Calculated properties

Compound & Symmetry & System & Method & Remark & Result & experiment \\
\hline
In4Sb2S9 & P21/m, No. 11 & - & r2SCAN+rVV10 & - & ΔH_f -0.62 eV/atom & - \\
Fe5Ge & P-3m1, No. 164 & - & r²SCAN & - & equilibrium crystal shape (ECS) elongation 1; flatness of the minimum-surface-energy crystal shape 1.043; surface energy weighted by Wulff facet area fractions 2.10 J/m²; formation energy E_f of 5 nm NPs 0.140 eV/atom; equilibrium crystal shape (ECS) sphericity Ψ 0.97 & - \\
InN & F-43m, No. 216 & ISPIN = 1 & r2SCAN+rVV10 & - & ΔH_f -0.14 eV/atom & InN (wurtzite, P63mc): formation enthalpy = -19.3 kJ/mol \\
monoclinic HfO2 & P21/c & interstitial Mn & the study of a defect (r2SCAN, against HSE06's band edges) & - & defect formation energy (DFE) with E_F at the center of the band gap, under defect-favoring growth conditions 1.41 eV; interstitial E_f at E_F = E_g/2 (elemental chemical potential) 1.41 eV & - \\
Gd4Ga2O9 & P21/c & - & r2SCAN+U, at the ground state's structure & - & predicted Ce³⁺ 5d level position below the host CBM -0.25 eV & - \\
CaAl2O4 & P21/m, No. 11 & - & r²SCAN & - & total (electronic + ionic) dielectric constant 9.9 & - \\
In7GaO12 & C2/c & - & a search for surface states (r2SCAN) & may differ on a face or cut of like energy & calculated extent of unoccupied surface states into the band gap 0.00 eV; calculated intrusion of filled surface bands into the bulk gap 0.33 eV; calculated portion of the bandgap spanned by surface states 0.33 eV & - \\
FeSbS & P21/c, No. 14 & - & rev-vdW-DF2 & - & ΔH_f -0.43 eV/atom & - \\